First-principles data

Q: What does r²SCAN give for K2WO4 in C2/m?
A: The volumetric mass density is 4.24 g/cc, the energy relative to the most stable decomposition products is -105 meV/atom and the cohesive energy (E_coh) is 5.38 eV per atom.
Experimentally, it has a density of 4.208 g/cm³ (monoclinic).